Relaxed structures from a DFT study of these cases:
- a Si dangling bond (backed by three N) with added F near the interface of Si3N4 on the polar faces of Al0.25Ga0.75N
- a Si dangling bond (backed by three N) near the interface of Si3N4 on the polar faces of Al0.25Ga0.75N

They can include metastable forms and reference structures, such as a clean host or a free molecule. Learned potentials proposed many of the starting structures, and made any amorphous part.

A periodic cell (Al20FGa55H20N146Si50, charge +1, net moment 1 μB), relaxed in HSE06:
292
Lattice="11.4786 0 0 -0.4415 11.4701 0 -0.3003 -0.2072 23.7841" pbc="T T T"
H 7.449 10.239 0.018
N 10.242 1.198 0.499
N 0.074 6.636 0.549
N 9.251 4.395 0.707
N 6.199 4.97 0.734
N 7.05 1.962 0.785
N 3.91 2.731 0.794
N 0.82 3.526 0.846
N 2.166 8.898 0.835
N 10.606 9.683 0.834
N 4.337 11.077 0.759
N 1.679 0.423 0.936
N 3.157 5.801 0.929
N 8.356 7.365 0.936
N 5.296 8.03 0.897
N 7.527 10.403 1.009
Ga 8.788 2.49 1.28
Ga 6.584 0.25 1.403
Ga 3.406 0.903 1.42
Al 0.458 1.683 1.37
Ga 5.748 3.158 1.424
Ga 11.023 4.875 1.422
Al 4.828 6.25 1.415
Ga 1.845 7.048 1.366
Ga 10.185 7.863 1.357
Al 0.886 10.194 1.419
Al 9.298 10.961 1.35
Ga 2.649 4.095 1.457
Ga 7.91 5.569 1.467
Ga 3.946 9.319 1.482
Ga 7.029 8.617 1.554
N 0.396 1.757 3.276
N 8.828 2.512 3.266
N 11.007 4.844 3.324
N 4.872 6.317 3.347
N 10.141 7.842 3.307
N 0.898 10.079 3.324
N 9.265 10.938 3.252
N 6.564 0.198 3.353
N 3.53 0.96 3.366
N 5.704 3.313 3.36
N 2.62 4.053 3.397
N 7.868 5.542 3.377
N 1.774 7.108 3.359
N 3.934 9.317 3.407
N 6.984 8.608 3.457
Ga 1.726 0.447 3.92
Ga 7.034 1.999 3.939
Al 3.083 5.828 3.916
Ga 10.587 9.649 3.943
Ga 10.138 1.241 3.956
Ga 3.94 2.752 3.993
Ga 0.847 3.52 3.973
Ga 9.243 4.284 3.966
Al 6.126 5.052 3.977
Ga 0.008 6.609 4
Ga 8.367 7.342 3.99
Al 5.248 8.071 4.006
Al 2.175 8.852 3.99
Ga 7.485 10.431 3.975
Ga 4.379 11.14 4.023
N 3.022 5.845 5.841
N 1.717 0.463 5.889
N 10.12 1.229 5.901
N 7.009 1.956 5.903
N 3.917 2.752 5.929
N 0.799 3.546 5.922
N 9.274 4.3 5.909
N 6.128 5.042 5.859
N -0.008 6.561 5.945
N 8.357 7.361 5.92
N 5.211 8.127 5.885
N 2.184 8.853 5.891
N 10.559 9.654 5.888
N 7.443 10.456 5.923
N 4.389 11.13 5.974
Al 6.565 0.212 6.533
Ga 8.782 2.498 6.519
Ga 5.689 3.259 6.534
Ga 2.591 4.055 6.523
Al 11.005 4.804 6.528
Ga 7.893 5.559 6.502
Ga 4.793 6.321 6.515
Al 1.743 7.097 6.49
Ga 10.134 7.876 6.538
Ga 6.992 8.644 6.504
Al 3.913 9.365 6.516
Ga 0.854 10.149 6.549
Ga 9.23 10.918 6.547
Ga 3.474 0.965 6.562
Ga 0.408 1.739 6.562
N 6.541 0.219 8.435
N 10.996 4.795 8.422
N 7.832 5.557 8.434
N 1.73 7.102 8.38
N 6.948 8.63 8.446
N 3.925 9.334 8.407
N 3.429 1.007 8.522
N 0.423 1.706 8.53
N 8.763 2.505 8.458
N 5.637 3.287 8.49
N 2.616 4.014 8.482
N 4.829 6.319 8.472
N 10.109 7.916 8.476
N 0.851 10.198 8.521
N 9.216 10.919 8.497
Ga 9.202 4.314 9.029
Al 6.109 5.038 9.046
Ga -0.037 6.609 9.025
Ga 8.316 7.365 9.014
Al 5.223 8.095 9.023
Ga 10.092 1.24 9.111
Ga 6.985 2.002 9.09
Al 3.901 2.764 9.099
Ga 0.846 3.522 9.13
Ga 3.021 5.821 9.087
Ga 2.155 8.864 9.108
Ga 7.431 10.411 9.081
Ga 4.313 11.138 9.056
Al 1.722 0.461 9.167
Ga 10.563 9.698 9.189
N 6.114 5.009 10.938
N -0.038 6.651 10.949
N 8.328 7.39 10.923
N 5.195 8.094 10.911
N 3.891 2.777 11.002
N 9.182 4.318 10.953
N 2.945 5.852 11.035
N 7.421 10.416 11.045
N 4.252 11.056 10.997
N 1.682 0.466 11.095
N 10.06 1.303 11.056
N 7.028 1.986 11.063
N 0.806 3.508 11.127
N 2.157 8.819 11.079
N 10.544 9.763 11.209
Ga 10.951 4.875 11.521
Ga 4.766 6.28 11.54
Ga 6.455 0.171 11.58
Al 0.344 1.72 11.646
Al 8.775 2.585 11.578
Ga 5.66 3.24 11.619
Ga 7.846 5.627 11.57
Ga 10.078 7.91 11.605
Ga 6.965 8.602 11.558
Al 3.908 9.274 11.589
Ga 3.473 0.977 11.693
Al 1.645 7.082 11.674
Ga 9.118 11.034 11.746
Ga 2.585 4.069 11.773
Ga 0.919 10.134 11.862
H 0.228 1.523 13.228
H 3.75 1.153 13.29
N 6.066 0.014 13.409
N 8.915 2.954 13.389
N 10.756 5.214 13.449
N 4.968 6.114 13.439
N 6.932 8.283 13.447
N 8.034 5.772 13.487
N 1.335 7.178 13.546
N 9.939 7.827 13.501
N 4.002 8.707 13.541
N 5.535 3.151 13.73
N 2.911 4.285 13.662
N 8.985 0.019 13.81
N 1.5 9.869 13.824
H -0.055 4.553 13.869
Si 9.114 4.579 13.923
H 4.218 9.638 13.929
H 6.502 3.401 13.957
Si 8.343 7.411 14.002
Si 5.433 7.628 14.021
Si -0.271 6.853 14.115
Si 4.515 4.666 14.196
H 0.407 2.668 14.286
Si 2.315 8.386 14.292
Si 5.554 1.348 14.414
H 9.28 11 14.367
Si 6.918 11.195 14.477
Si 8.791 1.733 14.565
N 0.51 3.402 15
N 7.209 1.391 15.139
Si 2.128 3.919 15.121
Si 0.826 10.629 15.13
N 1.471 0.831 15.414
N 9.167 4.346 15.595
N 10.6 10.696 15.557
N 4.605 0.487 15.745
N 3.315 2.779 15.743
N 5.61 7.665 15.737
N 8.396 7.833 15.717
N 10.033 1.865 15.797
N 6.536 10.169 15.765
N 4.673 4.862 15.933
N -0.46 6.778 15.877
Si 10.572 3.48 16.003
N 2.716 8.099 15.977
Si -0.154 0.846 16.161
Si 2.982 1.205 16.151
H 8.991 5.13 16.206
N 1.903 5.251 16.277
Si 6.968 8.577 16.279
Si 4.283 7.983 16.696
Si 5.215 10.865 16.731
Si 4.53 3.371 16.814
Si 9.717 7.558 16.773
N 1.188 10.052 16.778
H 6.384 2.05 16.877
Si 3.413 5.431 17.027
Si 0.446 5.779 17.008
Si -0.466 10.227 17.171
N 4.167 9.61 17.347
Si 2.433 9.191 17.437
N 5.657 2.348 17.536
N 11.05 4.18 17.468
N 2.566 1.393 17.802
H 6.732 5.9 17.766
N 10.199 8.929 17.796
N 11.228 0.366 17.897
N 3.923 6.783 17.9
N 6.807 0.094 17.993
N 9.293 6.399 17.974
N 7.021 8.748 17.998
N 3.54 4.057 18.086
H 2.005 0.666 18.218
H 8.846 2.123 18.424
N 0.493 6.804 18.422
Si 7.834 5.896 18.739
Si 7.317 10.336 18.72
Si 2.708 2.754 18.819
Si 5.829 1.219 18.929
Si 10.113 3.918 18.907
N 9.479 2.211 19.227
N 8.427 4.369 19.23
Si 10.482 6.518 19.224
N 2.048 8.879 19.18
Si 10.325 0.653 19.373
N 8.921 10.664 19.407
Si 10.056 9.294 19.505
Si 4.064 6.408 19.609
Si 6.45 8.101 19.566
N 4.937 -0.103 19.766
N 1.347 3.075 19.849
N 5.079 5.005 19.803
Si 1.458 7.342 19.787
N 3.93 2.3 19.925
N 10.941 5 19.938
N 6.442 2.389 20.125
N 2.418 5.95 20.094
N 7.433 6.835 20.136
N 4.817 7.964 20.084
N 9.839 7.774 20.184
N 6.609 9.736 20.165
N 2.144 0.36 20.357
Si 7.784 3.32 20.382
N -0.057 9.915 20.423
Si 1.697 10.098 20.426
Si 5.024 3.436 20.491
Si 1.129 4.713 20.476
Si 3.792 0.746 20.638
Si 4.749 9.736 20.639
Si 1.152 1.634 20.921
N 11.009 0.944 21.039
H -0.42 10.692 20.984
Si 8.64 7.366 21.337
N 0.63 7.426 21.431
H 0.072 8.276 21.415
N 3.113 9.905 21.52
Si 7.241 10.092 21.757
N 7.556 3.979 22.004
N 8.393 0.288 22.059
N 4.699 3.606 22.19
N 0.786 4.868 22.189
N 9.536 6.022 22.237
N 8.175 8.746 22.185
N 5.517 10.15 22.233
N 4.114 0.945 22.305
F 5.874 6.043 22.305
Si 9.858 1.234 22.446
N 1.757 2.346 22.381
N 10.211 3.02 22.402
H 7.632 0.775 22.55
Si -0.172 6.266 22.52
Si 9.088 4.372 22.737
Si 5.998 4.527 22.801
Si 4.052 10.827 22.797
Si 3.521 2.43 22.858
Si 0.46 3.375 22.913
H 1.929 8.682 23.598
H 10.247 9.458 23.597
H 7.992 7.309 23.712
H 5.043 7.879 23.663

A periodic cell (Al20Ga55H21N146Si50), relaxed in r2SCAN:
292
Lattice="11.4786 0 0 -0.4415 11.4701 0 -0.3003 -0.2072 23.7841" pbc="T T T"
H 7.389 10.309 0.019
N 10.239 1.193 0.436
Ga 5.524 3.125 0.377
N 0.087 6.647 0.542
N 6.985 1.948 0.634
N 9.192 4.437 0.661
N 6.176 5.12 0.699
N 1.877 0.562 0.769
N 3.658 2.573 0.802
N 0.727 3.539 0.817
N 2.193 8.916 0.816
N 10.656 9.745 0.786
N 4.354 11.035 0.833
N 8.375 7.402 0.934
N 5.295 8.031 0.929
N 3.145 5.806 0.953
N 7.524 10.427 1.011
Ga 8.682 2.557 1.21
Al 0.4 1.73 1.339
Ga 10.206 7.897 1.324
Al 0.946 10.245 1.329
Al 9.293 10.989 1.305
Ga 6.589 0.287 1.406
Ga 2.612 4.093 1.429
Ga 10.957 4.901 1.405
Ga 1.835 7.051 1.373
Ga 7.855 5.59 1.461
Al 4.828 6.234 1.453
Ga 3.97 9.286 1.54
Ga 7.035 8.635 1.553
Ga 3.612 0.857 1.734
N 0.407 1.734 3.234
N 8.802 2.523 3.208
N 0.924 10.15 3.243
N 9.269 10.952 3.219
N 10.988 4.854 3.312
N 10.154 7.874 3.283
N 6.564 0.219 3.355
N 5.68 3.34 3.41
N 2.594 4.068 3.391
N 7.863 5.57 3.38
N 4.856 6.337 3.377
N 1.766 7.14 3.365
N 6.984 8.628 3.46
N 3.939 9.323 3.452
N 3.531 0.947 3.564
Ga 10.11 1.261 3.918
Ga 6.971 2.065 3.899
Ga 9.215 4.293 3.944
Al 3.075 5.84 3.915
Ga 10.599 9.678 3.904
Ga 1.702 0.463 4.003
Ga 3.979 2.824 4.012
Ga 0.84 3.53 3.954
Al 6.111 5.033 3.964
Ga 0 6.621 3.988
Ga 8.373 7.358 3.978
Al 5.258 8.066 4.03
Al 2.169 8.883 3.987
Ga 7.492 10.451 3.967
Ga 4.428 11.12 4.106
N 3.018 5.856 5.847
N 1.707 0.469 5.935
N 10.122 1.243 5.873
N 7.015 1.957 5.906
N 0.792 3.549 5.91
N 9.273 4.305 5.895
N 6.135 5.069 5.872
N -0.007 6.568 5.937
N 8.368 7.376 5.914
N 5.217 8.139 5.906
N 2.181 8.873 5.891
N 10.575 9.668 5.86
N 7.452 10.466 5.92
N 3.905 2.768 5.965
N 4.407 11.13 6.032
Ga 8.774 2.506 6.509
Ga 5.698 3.273 6.519
Ga 2.586 4.065 6.533
Al 11 4.809 6.516
Ga 7.896 5.571 6.496
Ga 4.798 6.324 6.523
Al 1.744 7.106 6.489
Ga 10.141 7.889 6.527
Ga 7.004 8.654 6.509
Al 3.917 9.367 6.542
Ga 9.241 10.929 6.532
Al 6.587 0.228 6.554
Ga 3.483 0.983 6.582
Ga 0.395 1.757 6.575
Ga 0.852 10.15 6.576
N 11.008 4.798 8.414
N 7.846 5.563 8.435
N 1.741 7.106 8.381
N 3.934 9.332 8.427
N 6.558 0.22 8.453
N 3.439 1.007 8.541
N 0.43 1.71 8.539
N 8.775 2.507 8.456
N 5.649 3.291 8.493
N 2.62 4.017 8.495
N 4.839 6.322 8.485
N 10.124 7.924 8.47
N 6.961 8.634 8.453
N 0.862 10.198 8.538
N 9.232 10.922 8.488
Ga 9.215 4.318 9.027
Al 6.122 5.038 9.049
Ga -0.025 6.611 9.026
Ga 8.332 7.368 9.016
Al 5.237 8.094 9.037
Ga 10.099 1.241 9.117
Ga 6.994 2.008 9.097
Al 3.916 2.768 9.105
Ga 0.854 3.527 9.143
Ga 3.034 5.823 9.098
Ga 2.167 8.861 9.126
Ga 7.447 10.414 9.092
Ga 4.327 11.139 9.075
Al 1.734 0.463 9.18
Ga 10.572 9.701 9.199
N 6.135 5.006 10.946
N 8.35 7.389 10.925
N 5.215 8.09 10.924
N 3.911 2.772 11.009
N 9.201 4.316 10.951
N 2.969 5.847 11.047
N -0.013 6.648 10.95
N 4.27 11.052 11.016
N 1.697 0.46 11.104
N 10.075 1.297 11.061
N 7.045 1.983 11.071
N 0.823 3.498 11.142
N 2.184 8.81 11.09
N 7.438 10.414 11.054
N 10.565 9.761 11.217
Ga 10.971 4.872 11.528
Ga 6.471 0.17 11.602
Al 8.79 2.582 11.578
Ga 5.678 3.236 11.638
Ga 7.867 5.625 11.578
Ga 4.789 6.272 11.563
Ga 10.102 7.906 11.608
Ga 6.986 8.6 11.569
Al 3.933 9.271 11.615
Ga 3.487 0.976 11.717
Al 0.358 1.709 11.662
Al 1.672 7.075 11.682
Ga 2.61 4.061 11.792
Ga 9.134 11.028 11.768
Ga 0.949 10.124 11.877
H 0.235 1.494 13.239
H 3.737 1.137 13.299
N 6.084 0.002 13.433
N 8.931 2.945 13.384
N 10.784 5.204 13.452
N 8.066 5.774 13.494
N 5 6.104 13.464
N 9.98 7.822 13.501
N 6.964 8.284 13.457
N 1.382 7.158 13.552
N 4.047 8.692 13.562
N 5.569 3.142 13.739
N 2.949 4.269 13.67
N 9.005 -0.004 13.81
N 1.575 9.843 13.823
H -0.024 4.538 13.872
Si 9.136 4.567 13.929
H 6.541 3.389 13.962
Si 8.38 7.418 14.007
Si 5.473 7.616 14.048
H 4.254 9.626 13.957
Si -0.226 6.843 14.117
Si 4.55 4.652 14.227
H 0.438 2.648 14.286
Si 2.372 8.347 14.322
H 9.31 10.976 14.361
Si 5.586 1.34 14.454
Si 6.942 11.182 14.502
Si 8.819 1.722 14.563
N 0.541 3.387 14.995
Si 2.164 3.89 15.129
Si 0.893 10.613 15.116
N 7.245 1.385 15.157
N 1.519 0.812 15.419
N 10.662 10.649 15.515
N 9.184 4.316 15.595
N 3.357 2.738 15.734
N 8.439 7.856 15.715
N 4.639 0.463 15.783
N 10.082 1.834 15.755
N 5.659 7.656 15.76
N 6.569 10.181 15.813
N -0.4 6.784 15.867
Si 10.602 3.453 16.011
N 4.697 4.83 15.964
N 2.786 8.043 16.012
Si -0.121 0.805 16.133
Si 3.017 1.181 16.184
H 9.028 5.108 16.205
N 1.934 5.243 16.256
Si 7.007 8.582 16.302
Si 9.784 7.575 16.74
Si 4.346 7.92 16.764
N 1.26 10.021 16.756
Si 5.231 10.861 16.793
Si 4.528 3.343 16.868
H 6.39 2.04 16.982
Si 0.478 5.738 17.002
Si 3.423 5.382 17.069
Si -0.394 10.191 17.138
N 4.21 9.571 17.408
N 11.048 4.201 17.456
Si 2.478 9.153 17.454
N 5.67 2.363 17.633
H 6.764 6.072 17.684
N 10.275 8.906 17.776
N -0.191 0.305 17.85
N 2.643 1.347 17.853
N 9.368 6.426 17.928
N 4.025 6.692 17.966
N 7.021 8.743 18.017
N 6.769 0.104 18.073
N 3.482 4 18.082
H 2.098 0.6 18.257
H 8.667 2.16 18.369
N 0.573 6.721 18.445
Si 7.889 5.999 18.628
Si 7.292 10.33 18.739
N 9.545 2.195 18.881
Si 2.693 2.737 18.862
Si 9.993 3.875 18.863
Si 5.876 1.277 19.077
N 8.291 4.417 19.129
Si 10.235 0.665 19.198
Si 10.531 6.487 19.217
N 2.068 8.826 19.183
N 8.9 10.635 19.316
Si 10.063 9.278 19.473
Si 6.446 8.099 19.585
Si 4.239 6.229 19.689
N 1.244 2.999 19.815
Si 1.58 7.24 19.788
N 4.912 -0.02 19.929
N 10.867 4.943 19.92
N 5.378 4.879 20.067
N 2.518 5.82 20.126
N 7.479 6.859 20.095
N 4.844 7.891 20.142
N 3.74 2.367 20.159
N 9.878 7.755 20.157
N 6.561 9.737 20.183
N 6.384 2.462 20.286
Si 7.074 4.045 20.264
N 2.066 0.294 20.36
N -0.084 9.869 20.442
Si 1.667 10.028 20.43
Si 1.068 4.625 20.456
Si 3.67 0.782 20.738
Si 4.711 9.706 20.675
Si 0.956 1.543 20.791
Si 4.897 3.355 20.82
N 10.831 0.91 20.881
H -0.453 10.694 20.926
Si 8.682 7.371 21.318
N 0.697 7.351 21.405
H 0.13 8.2 21.361
N 3.067 9.774 21.55
Si 7.202 10.075 21.772
N 8.3 0.258 22.036
N 7.425 4.433 21.955
N 0.737 4.779 22.174
N 9.578 6.068 22.233
N 8.18 8.748 22.162
Si 9.74 1.242 22.325
N 10.017 3.031 22.34
H 5.65 6.389 22.328
N 5.469 10.109 22.283
N 1.262 2.075 22.39
N 4.804 3.73 22.447
N 3.774 0.789 22.46
H 7.522 0.781 22.463
Si -0.142 6.239 22.507
Si 8.967 4.447 22.663
Si 5.914 4.989 22.72
Si 3.979 10.715 22.846
Si 0.213 3.333 22.881
Si 2.482 1.429 23.374
H 10.26 9.501 23.549
H 2.01 8.649 23.582
H 8.001 7.34 23.706
H 5.018 7.886 23.692
